Within rVV10, a two-dimensional structure of tantalum silver fluoride Ta2AgF12 [P-1] (1-layer-thick film) is found to have a calculated bandgap energy of 0.00 eV.
Within PET-OMAD-S (machine-learned potential), the (100) surface of Zr2Sb [I4/mmm] (10.2 Å film) is found to have a surface energy of 1.57 J/m2.
Within HSE12, In2Sb4O8BrCl [I4/mmm] is found to have a median optical transition energy of 7.091 eV.
Neutral V_In (site 3 of 3) in indium gallium aluminum nitride In3Ga4AlN8 [R3m] (simulation box of 48 atoms) was studied in HSE06, where its calculated largest gap near E_F equals 0.645 eV, its calculated HOMO-LUMO energy gap ΔE_HL equals 0.645 eV, its net spin magnetisation per cell equals 3 Bohr magnetons and its maximum site-projected spin moment equals 0.664 Bohr magnetons.
A neutral Al-on-Ag antisite (next to 6 Ag, 1 Al and 7 Mg) in Mg3Ag4Al [R-3m] (32-atom cell) was studied in optPBE-vdW, where its density of states within about 0.4 eV of the Fermi energy equals 0.257 states/eV per atom.
Within HSEsol, HfZn3AlGa2 intermetallic [C2/m] is found to have a bulk modulus B_0 of 90 GPa.
Neutral Nb_Mo (site 2 of 4) in NbMo15 intermetallic [Pm-3m] (32-atom simulation cell, Mo-rich chemical potentials) was studied in HSE06 (remark: doubtful: it includes the strain energy of another functional's geometry), where its E_form equals -0.17 eV.
Within r2SCAN, In_Ru in ruthenium monoboride [P-6m2] (site fraction 1/18) is found to have a unit-cell parameter a of 2.889 Å, a lattice constant c of 2.843 Å, a mean distance between the dopant and its 6 nearest neighbours of 2.354 Å and a relative change in volume per atom of 2.211 %.
Within PET-MAD-S 1.6 (machine-learned potential), NaCl-type tin selenide is found to have an aggregate compressional wave velocity V_P of 3.769 km s⁻¹, a v_t (polycrystal) of 2.083 km s⁻¹ and a Debye temperature Θ_D from the average sound velocity of 229.2 K. When SnSe (Pnma) is measured, the longitudinal speed of sound is 2730 m/s (ultrasonic pulse echo) and the transverse speed of sound is 1250 m/s (ultrasonic pulse echo). When SnSe (phase not stated) is measured, the Debye temperature is 210 K (80 K).
Ga4In2As3Sb3 [P31m] was studied in HISS, where its calculated largest gap near E_F equals 0.642 eV and its calculated HOMO-LUMO energy gap ΔE_HL equals 0.642 eV.
Within r2SCAN+SOC, a (100)-oriented surface of zirconium niobium carbide Zr5NbC5 [C2/m] (9.8 Å slab) is found to have a calculated bandgap energy of 0.00 eV.
Within PBEsol, a (110)-oriented surface of RhPtNiAl3 intermetallic [P4mm] (4.1 Å slab) is found to have a work function φ of 4.99 eV.